{"formula": "bare m-HfO₂(-111) surface", "case": "reacted TaF5 (split into F4Ta (on Hf and O) and F (on Hf)), coverage 0.76 per nm²", "xc": "r2SCAN on r2SCAN+rVV10 geometries", "remark": "other products may be lower", "adsorbate-induced vacuum level shift relative to the adsorbate-free surface [eV]": 0.90}